Si dangling bond (backed by three O) with added S near the interface of SiO2 on Si0.75Ge0.25(110) strained to Si, 4.3 Å from interface 2 on the amorphous SiO2 side | HSE06 hybrid DFT (remark: one site in one model; shallow levels aren't counted; a lower structure may be missing) | stable charge with the Fermi level at the VBM of Si0.75Ge0.25: 0.00 e | stable charge with the Fermi level at the CBM of Si0.75Ge0.25: -1 e
HfSiO4 (space group I41/amd, #141), Zn_{Hf} defect, net spin moment: 1 μB for charge +1, 0 μB for charge 0 | HSE06 hybrid DFT (remark: the same atoms are lower as another defect) | transition level above valence band (+1/0): 0.49 eV | transition level below conduction band (+1/0): 6.75 eV
Ru-Al compound RuAl (space group Pm-3m, #221), vacancies created by randomly removing Al atoms, 6.1 defects per 100 total sites or 12% of Al sites, initial moments parallel, no phonons, isotropic average, spin-up and spin-down conductivities summed | PBEsol + Kubo-Greenwood (remark: spin mixing could raise it; relaxed without spin) | residual resistivity: 39.0 μΩ cm | residual resistivity per defect concentration: 6.4 μΩ cm per % of sites
second transition state in the aqueous cleavage of the Si-O bond of Si(CH2CH2CF3)(CH3)2-OSiH3 (a cluster model of a silylated oxide or low-k film) by OH⁻, 3 further explicit waters, etchant at 1 mol/L, associative path; at this point: Si-O breaks | B3LYP-D4/C-PCM | Si-O distance (bond to the leaving group): 2.335 Å | magnitude of the imaginary frequency: 106 cm-1
overall reaction Ti(C6H6)2 (g) + 18H2 (g) → Ti (s) + 12CH4 (g) | RPBE//rev-vdW-DF2 (remark: this method missed its lab check, putting depositions too far uphill) | electronic reaction energy: -14.44 eV | reaction free energy with each gas at 1 bar (200 °C): -8.42 eV | reaction free energy with each gas at 1 bar (300 °C): -7.75 eV | reaction free energy with each gas at 1 bar (400 °C): -7.01 eV
an N vacancy with added F near the interface of Si2N2O on Si(001), 0.2 Å into the Si from interface 1 | r2SCAN meta-GGA (remark: one site in one model; not checked against measurements) | binding energy (positive if bound) relative to interstitial F 3.3 Å into the amorphous Si2N2O (Fermi level at mid-gap of Si): 1.86 eV | binding energy (positive if bound) relative to interstitial F 3.3 Å into the amorphous Si2N2O (Fermi level at the CBM of Si): 1.25 eV
atomic I adsorbed on Ru(0001) precovered with 1.3 cod per nm², 1.59 nm² cell, cod: 1,5-cyclooctadiene | RPBE//rev-vdW-DF2 (remark: the same calculation in rev-vdW-DF2 missed its lab check on clean surfaces; the clean surface's cell may differ in width) | change in adsorption energy from the clean surface (positive if weaker): 0.13 eV
gas-phase reaction SnCpMe3 → SnMe3 + Cp | a collision-limit estimate on ωB97M-V//PBE0-D3(BJ) (remark: not checked against measurements) | log10 of an upper bound on the high-pressure rate constant in s⁻¹ (300 °C): -2.3 | log10 of an upper bound on the high-pressure rate constant in s⁻¹ (400 °C): 0.9
monoclinic HfO2 (space group P21/c), Al on Hf's site next to S on O's site, charge 0, spin 1/2, on the O site with 3 Hf at a mean 2.08 Å, about C1 symmetry, nucleus: O with 3 Hf at 2.09 to 2.12 Å, 3.04 Å from the atom with the most spin | r²SCAN on HSE06 geometries (remark: this charge is never the stable one; in a test radical the isotropic part was over 25% off the all-electron value) | isotropic ¹⁷O hyperfine coupling a: -6.02 MHz | axial ¹⁷O hyperfine coupling b (A∥ = a + 2b): -3.48 MHz
the reaction H2O2* → 2 OH* on Mo(110) precovered with 2.7 CH2CHCH2 per nm², 1.12 nm² cell | harmonic transition-state theory on RPBE//rev-vdW-DF2 (remark: no saddle, as the path falls straight to the products; may be too fast, as any rise to the separated fragments isn't counted; a reactant or product has no intact minimum) | log10 of the backward rate constant in s⁻¹ (300 °C, per site at unit coverages): -26.9
Ir(111) with a quarter monolayer of O adsorbed at fcc hollows in a (2×2) pattern, F atom (bonded to Ta; F-Ta 1.85 Å; one of 2 alike) of intact adsorbed TaF5, adsorbed at an areal density of 0.98/nm² | r²SCAN ΔSCF on r²SCAN+rVV10 geometries (remark: not checked against measurements; a bond of the surface opens) | core-level F 1s binding-energy shift (relative to F bonded to Ta in gaseous TaF5, a mean over 5 such atoms, after adding the adsorbate-free surface's work function): -3.12 eV | initial-state part of the F 1s shift (relative to F bonded to Ta in gaseous TaF5, a mean over 5 such atoms, after adding the adsorbate-free surface's work function): -1.15 eV | final-state (screening) part of the F 1s shift (relative to F bonded to Ta in gaseous TaF5, a mean over 5 such atoms, after adding the adsorbate-free surface's work function): -1.97 eV
hydroxylated cubic bixbyite In2O3(111) at a bridging OH coverage of 3.4 per nm², gain peak (mostly the O-H stretch of hydrogen-bonded OH bonded to three In) in the infrared difference spectrum (after less before, reacting groups only, field normal to the surface, 20 cm-1 line width) of the step O-H* + HfCl4 → O-HfCl3* + HCl, cell area 1.8 nm² | r²SCAN+rVV10 (remark: such values missed their lab check in r2SCAN+rVV10; the product may have lower forms) | harmonic wavenumber: 3561 cm-1